rock-salt indium arsenide, (110) surface plane, 8.0 Å thick / r2SCAN+SOC / electron work function: 4.88 eV; vs experiment: InAs (F-43m): work function = 4.9 eV (single crystal, (110) face, n-type)
Ti2Nb3Ru5, film, in (100) orientation,, t_film ≈ 13 Å, surface ∥ parent {211}_cubic, outermost Ru → Ni / DFT (PBEsol) / electron work function: 4.00 eV
VPd5 (Cmmm, #65), (010) surface plane, 22.8 Å thick / hybrid DFT (HSE06) / electron work function: 4.85 eV
RhGaSb (F-43m, #216), (110) surface plane, 6.5 Å thick / DFT (PBEsol) / electron work function: 4.60 eV
NiCu3 (P-6m2, #187), (11-20) surface plane, 3.7 Å thick / DFT (r2SCAN) (remark: doubtful) / electron work function: 4.50 eV
Ba2CuZn (Amm2), (110) surface, 9.8 Å film / HSE12 / electron work function: 2.38 eV
Zr4ZnGa (P4/mcc), (101) surface, 8.2 Å film / DFT (PBEsol) / electron work function: 3.66 eV
Sc2IrPt (P4/mmm), (110) surface, 4.5 Å film / r2SCAN+SOC / electron work function: 3.73 eV